Calculated properties

[PET-OMat-S (machine-learned potential)] Hf2V3Fe [P63/mmc, no. 194]: formation energy per atom = -0.16 eV atom⁻¹
[HSE12s] Co3Ni4Al7 [Pm, no. 6], neutral Co_Ni (site 1 of 4), 28-atom cell (remark: doubtful: the cells may be in different spin or electronic states, so their differences needn't come from the stated change): mean density of states in a window of roughly ±0.4 eV centred on EF = 0.207 states/eV per atom
[r2SCAN+SOC] In6P2As3Sb [P3m1, no. 156], N_P (site 1 of 2), 1 in 6: substitutional energy = 1.68 eV
[DFT (r2SCAN)] Co8N [Fm-3m, no. 225], C_N, 1 in 4: length of lattice vector a = 7.173 Å, mean distance between the dopant and its 6 nearest neighbours = 1.877 Å, lattice volume change on a per-atom basis = 0.007 %
[r2SCAN+rVV10] KNa2VO4 [I-42m, no. 121] (remark: doubtful): hole effective mass (harmonic mean over directions) = 3.499 mₑ
[DFT (r2SCAN)] Zr6N5 [C2/m, no. 12], C_N (site 1 of 3), 1 in 15: substitutional energy = 1.26 eV
[hybrid DFT (HSE06)] Zr3Mn3Ge2Si [P-62m, no. 189], (10-10) surface plane, 5.7 Å film: mean density of states in a window of roughly ±0.2 eV centred on EF = 0.527 states/eV per atom, spin polarization ratio near the Fermi energy = -27.19 %, largest on-site spin moment = 3.812 μ_B
[PET-OMat-S+D3(BJ) (machine-learned potential)] NaLi2LaP2 [P-3m1, no. 164] (remark: without LO-TO splitting): highest optical phonon frequency at Γ = 414 cm^-1
[BEEF-vdW] Fe4NiAl5 [P4/mmm, no. 123], (110) surface plane, 8.1 Å film: net magnetic moment μ = 0.51 Bohr magnetons per atom
[hybrid DFT (HSE06)] HgZn2S2Se [R3m, no. 160], neutral Zn_Hg, 24-atom cell: calculated largest gap near EF = 1.278 eV, calculated E_gap (HOMO-LUMO) = 1.278 eV
[DFT (r2SCAN)] D03 Fe3Ga [Fm-3m]: mean density of states in a window of roughly ±0.4 eV centred on EF = 0.753 states/eV per atom, spin polarization ratio near the Fermi energy = -56.16 %, largest on-site spin moment = 2.666 μ_B; vs experiment: ordered moment 2.18 μB (for Fe, 298 K, site D)
[DFT-LDA] Ba2CaSeO6 [Fm-3m], (110) surface, 11.5 Å film: ionization potential = 5.27 eV
[DFT (PBEsol)] ZrAuGa [P-6m2, no. 187]: mean atomic volume = 18.1 Å^3/atom
[DFT (r2SCAN)] Hf5C4N [C2/m]: length of lattice vector a = 10.83 Å, b-axis lattice constant = 3.268 Å, cell parameter along the c axis = 8.000 Å, volumetric mass density = 12.86 g/cm³, nearest-neighbor distance averaged over all atoms = 2.297 Å, β (conventional cell) = 119.5 degrees
[HSE12s] CaCuO2 [Cmcm, no. 63], (001) surface plane, 3.8 Å film (remark: doubtful: this k-mesh is coarse for a metal): CBM depth below vacuum = 3.91 eV
[MACE-MPA-0 (machine-learned potential)] K2YSbTe4 [P2/m, no. 10], neutral Y_Sb, 32-atom cell, from the pure elements: energy of formation = -3.56 eV
[DFT (r2SCAN)] In2GaP3 [P21, no. 4], neutral v_P (next to 1 Ga and 3 In), 24-atom cell: average outward relaxation of the first-neighbor shell around the defect = -0.137 Å, largest displacement magnitude among host-lattice atoms = 0.517 Å
[hybrid DFT (HSE06)] ordered Hf0.75Zr0.25Sb0.5As0.5 [P3m1, no. 156], neutral Sb_As (next to 6 Hf), 32-atom cell: mean density of states in a window of roughly ±0.4 eV centred on EF = 0.235 states/eV per atom
[DFT (r2SCAN)] Sr2MgPt4Ga3 [P-4m2, no. 115]: length of lattice vector a = 4.234 Å, cell parameter along the c axis = 11.07 Å
[AM05] ordered In0.5Al0.5N [Pna21, no. 33], (010) surface plane, 6.6 Å film: calculated energy band gap = 1.41 eV; vs experiment: In0.5Al0.5N (alloy, wurtzite, P63mc): optical gap 2.56 eV (film, sputtered on sapphire, degenerate n-type 10^20-10^21 cm-3, Burstein-Moss shifted)
[hybrid DFT (HSE06)] Ti4NiAg [P4/mmm, no. 123]: mean density of states in a window of roughly ±0.4 eV centred on EF = 0.504 states/eV per atom
[HISS] In2VO5 [Cmcm], (001) surface, 15.4 Å film: net magnetic moment μ = 0.12 Bohr magnetons per atom
[hybrid DFT (HSE06)] BeZnSe2 [Pmn21], (100) surface, 9.5 Å film: CBM depth below vacuum = 3.12 eV
[HSE03] AlIn2B3P3Sb3 [P31m, no. 157]: calculated energy band gap = 0.89 eV